First-principles data

TiWVC3 [P3m1], +1% biaxial strain in the (10-10) plane; HSE12s; lowest ω_opt(Γ) (< 0 if imaginary): 102.6 1/cm
MoWRh6 [P-6m2]; PET-OMAD-S (machine-learned potential); volume: 14 Å^3/atom
RbPTe3 [Immm]; HSE06 hybrid DFT; calculated electronic band gap: 0.0 eV
baddeleyite-type TaNO, (001) biaxial strain, ε = -2%; DFT (PBEsol); ε(0): 25
CsLiHgF6 [P312]; DFT (PBEsol) (remark: without LO-TO splitting); highest Γ-point phonon frequency: 450 1/cm
LuAlB2O6 [R-3]; r2SCAN meta-GGA; density: 5.583 g/cc; average distance from each atom to its closest neighbor: 1.519 angstrom; unit cell dimension a: 4.678 angstrom; unit-cell edge length c: 15.05 angstrom; average Al-site bond length (6 nearest neighbors): 1.912 angstrom
Nb6IrRh [Pm-3]; vdW-DF2; density of states N(E) averaged over approximately EF ± 0.4 eV: 0.906 states/eV per atom
La2AgCu [Fm-3m]; DFT (PBEsol); lowest ω_opt(Γ) (< 0 if imaginary): 66.59 1/cm